Calculated properties

| Formula | Space group | Method | Result |
|---|---|---|---|
| CaPd2Sn | R-3m | DFT-r2SCAN | average partial charge on calcium by Bader partitioning 1.42 e; average partial charge on palladium by Bader partitioning -0.80 e; average partial charge on tin by Bader partitioning 0.18 e |
| La2SnBi | Cmcm | r2SCAN+rVV10 | Im ε_inter at ħω = 3 eV 14; Im ε_inter at ħω = 5 eV 9.8 |
| Cs4Au3Tl | Pmm2 | DFT-r2SCAN | spectral reflectance R(λ) at 450 nm 29 %; spectral reflectance R(λ) at 550 nm 25 %; spectral reflectance R(λ) at 633 nm 22 %; spectral reflectance R(λ) at 650 nm 22 % |
| FePt6Cu5 | Immm | DFT-r2SCAN | net magnetic moment μ 0.39 μB/atom |
| Ni2Pt3Ag | P-3m1 | DFT-r2SCAN | plasma frequency ω_p 6.70 eV; Fermi velocity v_F (rms) 6.24 ×10⁵ m/s; ρλ 7.93 ×10⁻¹⁶ Ω m²; smallest principal plasma frequency 4.83 eV; largest intraband plasma frequency 7.46 eV; ρ × λ (best axis) 6.65 ×10⁻¹⁶ Ω m² |
| NbNiPt5 | P4/mmm | DFT-r2SCAN | bare intraband plasma frequency ħω_p 4.49 eV; smallest principal Drude plasma energy ħω_p 4.41 eV; energy of the lowest-lying plasmon 23.53 eV; absorptance averaged over the solar spectrum in the opaque limit 41 %; VLT (10 nm film) 12 %; hyperbolic window width 0.00 eV |
| Cu3Cr4O12 | Im-3 | r2SCAN+U | net magnetic moment μ 0.00 μB/atom |
| V5WAl2 | Pbam | DFT-r2SCAN | maximum ρλ over the transport axes 19.4 ×10⁻¹⁶ Ω m²; charge-current spin polarization P_j 0.0 % |
| Ca2CuZn3Ga4 | P-4m2 | DFT-r2SCAN | spectral reflectance R(λ) at 450 nm 52 %; spectral reflectance R(λ) at 550 nm 54 %; spectral reflectance R(λ) at 633 nm 68 %; spectral reflectance R(λ) at 650 nm 69 % |
| ZrGa2Ge | I4/mmm | DFT-r2SCAN | modulus of rigidity 37.9 GPa; E-modulus 101 GPa; Poisson's ratio (μ) 0.34; mass density 7.26 g/cc; bulk modulus 99.8 GPa; universal anisotropy factor A_U 1.8 |
| La3Mg3Pt2Au | P-62m | DFT-r2SCAN | elastic modulus c11 97.7 GPa; elastic modulus c12 50.3 GPa; elastic modulus c13 61.7 GPa; elastic modulus c33 110 GPa; elastic modulus c44 32.1 GPa |
| Bi2CdTcO6 | R3 | DFT-r2SCAN | in-plane (ab) hole effective mass 4.8 m_e; m*_h,∥c 5.8 m_e |
| Cs2HgBr | Cmcm | r2SCAN+rVV10 | hyperbolic window width 1.13 eV; mean ε2 over 800–2500 nm (interband only, no Drude term) 2.8 |
| Rb2CuTaS4 | Fddd | r2SCAN with spin–orbit coupling | r²SCAN bandgap including SOC 2.58 eV |
| Cs2Rb4BiSb | P-6m2 | r2SCAN+rVV10 | closest Rb–Rb contact distance 3.66 Å; NN Rb–Sb separation 3.67 Å; NN Rb–Bi separation 3.72 Å; NN Cs–Bi separation 3.79 Å; NN Cs–Sb separation 3.79 Å |
| Sc6NiP2 | P-62m | DFT-r2SCAN | V/N 18.9 Å3/atom |